First-principles data

Formula, Symmetry, Theory, Electron effective mass m* [m_0]
Y4Si3GeO14, "P2_1, no. 4", r2SCAN meta-GGA, 0.63
MgPbBr4, P2/m, DFT-LDA, 0.52
Na2PdCl6, R-3, rVV10, 1.98
SrInClBr2, P21/m, r2SCAN meta-GGA, 0.98